DFT results

non-polar orthorhombic (Pbcn) Hf0.5Zr0.5O2 with W on 6.25% of the cation sites and compensating vacancies on 3.12% of the cation sites, stress-free, one quasi-random Zr15Hf14W2O64 cell by r2SCAN (remark: not checked against measurements) -> ΔE vs. Pca2_1 35.5 meV per formula unit
Pbcn-phase HfO2 supercell with 6.25 Gd and 6.25 Sc substituents per 100 cation sites and 3.12 charge-compensating vacancies per 100 O sites, zero stress, one Hf28Gd2Sc2O62 special quasirandom structure (SQS) by HSE06 on r2SCAN+rVV10 geometries (remark: not checked against measurements) -> ΔE vs. Pca2_1 45.9 meV per formula unit
antipolar orthorhombic (Pbca) ZrO2 with Ge on 12.5% of the cation sites, with the dopants clustered on neighbouring sites, fully relaxed Zr28Ge4O64 supercell by r2SCAN+rVV10 (remark: not checked against measurements) -> ΔE vs. Pca2_1 60.5 meV per formula unit
antipolar orthorhombic (Pbca) ZrO2 with La on 6.25% of the cation sites and compensating vacancies on 1.56% of the O sites, with the dopants filling adjacent cation planes in turn, normal to the polar phase's c axis, fully relaxed Zr30La2O63 supercell by HSE06 on r2SCAN+rVV10 geometries (remark: not checked against measurements) -> ΔE vs. Pca2_1 -5.1 meV per formula unit